DFT results

Compound & Space group & Theory & Energy above the convex hull [meV per atom] & D$_{calc}$ [g/cm^3] \\
\hline
RbMgMoCl6 & P312 & r2SCAN+U+rVV10 & 14 & 2.67 \\